Mg3HgGe2Se8 (C2) by optB88-vdW -> mean electron mass 0.12 electron masses